Nd3UO6Cl3 (space group P63/m), T = 300 K by DFT-r2SCAN → a-axis lattice thermal conductivity of a single 100 nm grain 0.88 W m-1 K-1, κL ∥ b (within one 100 nm grain) 0.88 W m-1 K-1, single-grain lattice thermal conductivity κl (c axis, 100 nm grain) 2.1 W m-1 K-1
kesterite Ag2ZnSnTe4 by r2SCAN+rVV10 → single-axis rms displacement u_rms (Ag, 0 K) 0.054 Å, single-axis rms displacement u_rms (Zn, 0 K) 0.052 Å, single-axis rms displacement u_rms (Sn, 0 K) 0.041 Å, single-axis rms displacement u_rms (Te, 0 K) 0.043 Å
BiCu3Se4 (space group I-42m) by PBEsol+SOC → superconducting gap parameter Δ 0.078 meV, London magnetic penetration depth 97 nm, superconducting coherence length 550 nm, renormalized Sommerfeld coefficient γ0(1 + λep) 16 mJ/(K² mol of formula units), sum of the spin-up and spin-down DOS at the Fermi energy 0.58 per eV per atom, plasma energy ħω_p 2.5 eV
GaAl2As3 (space group Cc) by DFT-r2SCAN → strongest IR peak position 357 1/cm, integrated molar absorption coefficient of the strongest IR band 496 km/mol, total IR intensity 1749 km/mol, max. polar LO freq. 386 1/cm
Cd2TeSe (space group I-42d), holes by r2SCAN+SOC (remark: The undoped crystal's own electrons and holes change the coefficient by 10 μV/K or more up to 10¹⁸ per cm³ at 900 K, and the second set's often at heavier doping and lower temperature too. Those values hang on the gap, and on giving electrons and holes the same relaxation time. r2SCAN usually makes a gap too narrow. HSE06 gives these bands a gap of 1.27 eV) → thermopower S with 1e+18 carriers/cm³ at 300 K 479 μV/K, thermopower S with 1e+19 carriers/cm³ at 300 K 289 μV/K, thermopower S with 1e+20 carriers/cm³ at 300 K 128 μV/K, thermopower S with 1e+21 carriers/cm³ at 300 K 39 μV/K
Al3CrO6 (space group Pc), at 600 K by r2SCAN+U → a-axis lattice thermal conductivity of a single 100 nm grain 8.4 W m-1 K-1, κL ∥ b (within one 100 nm grain) 8.2 W m-1 K-1, single-grain lattice thermal conductivity κl (c axis, 100 nm grain) 8.2 W m-1 K-1
ordered Hf0.5Zr0.5O2 (space group I41/a), T = 300 K by DFT-r2SCAN → a-axis lattice thermal conductivity of a single 100 nm grain 3.3 W m-1 K-1, κL ∥ b (within one 100 nm grain) 3.3 W m-1 K-1, single-grain lattice thermal conductivity κl (c axis, 100 nm grain) 2.7 W m-1 K-1
Zn2GaPN4 (space group I-4) by DFT-r2SCAN → maximum thickness-shear electromechanical coupling coefficient k² 2.0 %, largest effective e31 of a substrate-clamped film 0.53 C/m2, maximum thin-film energy harvesting figure of merit 3.2 GPa
SrAl2H2 (space group P-3m1) by HSE06+SOC → 300 K conductivity-to-relaxation-time ratio (undoped) 21 ×10¹⁸ per Ω m s, 600 K conductivity-to-relaxation-time ratio (undoped) 24 ×10¹⁸ per Ω m s, 900 K conductivity-to-relaxation-time ratio (undoped) 28 ×10¹⁸ per Ω m s
2H graphite (C), T = 600 K by r2SCAN+rVV10 → cubic force at classical thermal amplitudes (% of harmonic) 11, percentage contribution of four-phonon processes to the scattering of heat-carrying phonons 7, coherence contribution to lattice thermal conductivity in percent 0.00
BaAs2O6 (space group C2/c), T = 600 K by DFT-r2SCAN → median group velocity of heat-carrying phonons along the direction of lowest thermal conductivity 1.6 km s⁻¹, median τ of heat-carrying phonons along the direction of lowest κ 4.9 ps
BaCuP (space group P63/mmc) by r2SCAN+SOC (remark: The undoped crystal's own electrons and holes change the coefficient by 10 μV/K or more up to 10²⁰ per cm³ at 300 K, up to 10²¹ at 600 K and up to 10²¹ at 900 K, and the second set's often at heavier doping and lower temperature too. Those values, of which some even have their sign reversed, hang on the overlap, and on giving electrons and holes the same relaxation time. r2SCAN can close a real gap. HSE06 gives these bands no gap) → intrinsic carrier concentration ni at T = 300 K 2.7e+20 cm⁻³, intrinsic carrier concentration ni at T = 600 K 3.1e+20 cm⁻³, intrinsic carrier concentration ni at T = 900 K 3.7e+20 cm⁻³
Ag2CdGeTe2Se2 (space group Fmm2), conduction-band electrons by HSE06+SOC → thermopower S with 1e+18 carriers/cm³ at 600 K -271 μV/K, thermopower S with 1e+19 carriers/cm³ at 600 K -128 μV/K, thermopower S with 1e+20 carriers/cm³ at 600 K -77 μV/K
half-Heusler LiAlSi by DFT-r2SCAN → single-axis rms displacement u_rms (Li, 0 K) 0.088 Å, single-axis rms displacement u_rms (Al, 0 K) 0.052 Å, single-axis rms displacement u_rms (Si, 0 K) 0.050 Å
W2MoSe4S2 (space group P3m1) by HSE06+SOC → σa/τ (undoped, 600 K) 0.0022 ×10¹⁸ per Ω m s, σa/τ (undoped, 900 K) 0.051 ×10¹⁸ per Ω m s
VAu2 (space group Immm) by DFT-r2SCAN → phonon free energy at 50 K 23 meV atom⁻¹, phonon free energy at 100 K 18 meV atom⁻¹, phonon free energy at 200 K -7 meV atom⁻¹, phonon free energy at 298 K -43 meV atom⁻¹, phonon free energy at 600 K -198 meV atom⁻¹, phonon free energy at 1000 K -463 meV atom⁻¹